Computed values

Compound	Space group	System	Theory	Remark	Enthalpy of formation [eV atom⁻¹]
Sn3AgAu4Eu2	P-4m2, #115	-	PBEsol	-	-0.5
Ni2SrP2	I4/mmm, #139	-	WC	doubtful: it includes the strain energy of another functional's geometry	-0.8
C10H12P2O4	P-1, #2	-	rVV10	-	-0.3
MoCo	R-3m	-	N12	not the ground state	0.2
Ag12Sn2BiAs	I4/mmm	-	MACE-MPA-0 (machine-learned potential)	-	0.0
Hg3STe2	Imm2, #44	-	PBEsol	-	-0.1
silver iron sulfide	P63/mmc, #194	-	MACE-MPA-0 (machine-learned potential)	-	-0.3
SnSr2Ba2S5	P1, #1	ordered P1 structure with 44% unlike-atom pairs	r²SCAN	doubtful: it includes the strain energy of another functional's geometry	-2.0
CuOI	Pna21, #33	-	r²SCAN	doubtful: it includes the strain energy of another functional's geometry	-0.4
Bi2Au3KRb2	R-3m, #166	-	HSE06	doubtful: it includes the strain energy of another functional's geometry	-0.4
Al5P3As2	C2, #5	-	LDA	-	-0.6
Ni3FeSi2	P-6m2, #187	-	MACE-MPA-0 (machine-learned potential)	-	-0.4
B2Al3N4P	I-4m2, #119	-	PBEsol	-	-1.0
Ni7Fe2Mn5	P4/mmm, #123	-	mBEEF	doubtful: it includes the strain energy of another functional's geometry	-0.2
Zn3IrTa4	Pmmm, #47	-	SevenNet-0 (machine-learned potential)	-	-0.2
CuHg2InS4	Pmn21	-	r²SCAN+SOC	doubtful: it includes the strain energy of another functional's geometry	-0.5
FeTiSi	P63/mmc, #194	-	SCAN+rVV10	doubtful: it includes the strain energy of another functional's geometry	-0.5
Ni3Sb2	Ibam	-	BEEF-vdW	doubtful: it includes the strain energy of another functional's geometry	-0.1
Ir2I5Br	Cm, #8	-	rVV10	-	-0.5
C16H12N8O2	P-1, #2	-	rVV10	-	-0.1
ZrPdNi2Si4	Pm	-	SevenNet-l3i5 (machine-learned potential)	-	-0.6
Na2BrI	Imma, #74	-	SevenNet-l3i5 (machine-learned potential)	-	-1.5
Al2AuPd	P-3m1, #164	-	PBEsol	-	-0.5
Ti2WZr2C5	R-3m, #166	ordered R-3m structure with 25% unlike-atom pairs	r²SCAN	-	-0.8